First-principles data

2H-CuInO2(11-20) surface in P63/mmc (8.4 Å slab) was studied in PBEsol+D3 (remark: doubtful: it includes the strain energy of another functional's geometry), where its surface formation energy equals 1.28 J/m2.
Within DFT (PBEsol), Hf4ZnSn(010) surface in C2/m (3.6 Å slab) is found to have a near-Fermi-level density of states (DOS, window half-width ≈ 0.2 eV) of 1.175 states/eV per atom.
VNbS4(100) surface in Cmmm (16.4 Å slab) was studied in DFT (PBE) (remark: doubtful: it includes the strain energy of another functional's geometry), where its surface formation energy equals 0.29 J/m2.
ordered Cs2Te2.5Se0.5 in Cm was studied in MACE-MPA-0 (machine-learned potential) (remark: doubtful: it relaxed to a cell whose proportions differ from the given one's by over 8%), where its speed of sound (shear waves, polycrystal) equals 1.084 km/s and its θD from the mean sound velocity equals 98.55 K.
ordered Na0.5Li0.5C(100) surface in Imm2 (8.1 Å slab) was studied in r2SCAN+D3(BJ) (remark: doubtful: it includes the strain energy of another functional's geometry), where its surface formation energy equals 0.41 J/m2.
The (11-20) surface of HfTaC2 in R-3m (9.6 Å film) was studied in DFT (PBEsol), where its E_vac − EF equals 3.80 eV.
In2Ga2P3Bi(010) surface in Cm (8.2 Å slab) was studied in DFT-LDA (remark: doubtful: it includes the strain energy of another functional's geometry), where its surface formation energy equals 0.59 J/m2.
Li2Al2SiGe3O12 in P1 was studied in SevenNet-0 (machine-learned potential), where its volume per atom equals 10.8 Å³ per atom.
beta-Ti3Au in Pm-3n was studied in r2SCAN meta-GGA, where its near-Fermi-level density of states (DOS, window half-width ≈ 0.4 eV) equals 1.003 states/eV per atom.
A (001) film of HfTa2C3 (about 10 Å thick ({110} on the underlying cubic axes), with Al for the outermost Ta) was studied in DFT (PBEsol), where its near-Fermi-level density of states (DOS, window half-width ≈ 0.2 eV) equals 0.523 states/eV per atom.
ordered Si0.75Ge0.25O2 in C2 was studied in DFT (PBEsol), where its ⟨ε∞⟩ equals 2.412 and its n∞ (orientational average) equals 1.553.
zinc-blende GaSb(110) surface in F-43m (8.6 Å slab) was studied in DFT (PBEsol), where its CBM depth below vacuum equals 4.04 eV. As measured, the (110) surface of GaSb (F-43m) has an electron affinity of 4.06 eV (single crystal, (110) face, photoelectric threshold minus gap).